Computed values

## NiS2 in Pnnm, on the lattice of NiSe2
r2SCAN meta-GGA results
average nearest-neighbor distance ⟨dNN⟩: 2.240 Å
⟨d⟩ from the S site to its 4 NNs: 2.410 Å

## ordered RuOI0.5Br1.5 in P1, in the unit cell of Nb2O2IBr3
r2SCAN+rVV10 results
average nearest-neighbor distance ⟨dNN⟩: 2.250 Å
⟨d⟩ from the Ru site to its 2 NNs: 1.939 Å

## ordered Hg0.5Cd0.5Se in Cm, in the unit cell of HgCdS2
r2SCAN meta-GGA results
average nearest-neighbor distance ⟨dNN⟩: 2.549 Å
⟨d⟩ from the Se site to its 4 NNs: 2.603 Å

## HfF4 in Fdd2
DFT (PBEsol) results
remark: doubtful
average nearest-neighbor distance ⟨dNN⟩: 1.959 Å
lattice parameter b: 10.46 Å
lattice parameter c: 6.005 Å

## Mo2IrZn in P4/mmm, on the lattice of Fe2IrZn
r2SCAN meta-GGA results
average nearest-neighbor distance ⟨dNN⟩: 2.591 Å
⟨d⟩ from the Mo site to its 12 NNs: 2.640 Å

## Hf2In2N in R-3m, on the lattice of Ti2In2N
r2SCAN meta-GGA results
average nearest-neighbor distance ⟨dNN⟩: 2.368 Å
⟨d⟩ from the Hf site to its 3 NNs: 2.185 Å

## ordered In0.6Al0.4P0.6Sb0.4 in R3m, in the unit cell of In3Al2P3As2
r2SCAN meta-GGA results
average nearest-neighbor distance ⟨dNN⟩: 2.460 Å
⟨d⟩ from the Sb site to its 4 NNs: 2.612 Å

## In5AsSb4 in I-4m2, on the lattice of Ga5AsSb4
r2SCAN meta-GGA results
average nearest-neighbor distance ⟨dNN⟩: 2.605 Å
⟨d⟩ from the In site to its 4 NNs: 2.618 Å

## trigonal barium disilicide in P-3m1, +1.5% biaxial (10-10) strain at constant perpendicular cell length
r2SCAN meta-GGA results
average nearest-neighbor distance ⟨dNN⟩: 2.747 Å
smallest first-neighbour distance of barium: 3.329 Å
distance from Ba to its farthest first-shell neighbor: 3.351 Å

## Ta2TiSi3C6 in P3m1, +2.4% [0001]/[11-20] shear strain
r2SCAN meta-GGA results
average nearest-neighbor distance ⟨dNN⟩: 1.954 Å
smallest first-neighbour distance of silicon: 1.919 Å
distance from Si to its farthest first-shell neighbor: 1.949 Å

## WSSe in P-3m1, -2.4% biaxial (0001) strain at constant perpendicular cell length
r2SCAN+D3(BJ) results
average nearest-neighbor distance ⟨dNN⟩: 2.433 Å
smallest first-neighbour distance of tungsten: 2.395 Å
distance from W to its farthest first-shell neighbor: 2.510 Å

## copper silver chloride Cu3AgCl4 in I-42m, +1.6% biaxial (001) strain at constant perpendicular cell length
HSE06 hybrid DFT results
average nearest-neighbor distance ⟨dNN⟩: 2.418 Å
smallest first-neighbour distance of copper: 2.384 Å
distance from Cu to its farthest first-shell neighbor: 2.397 Å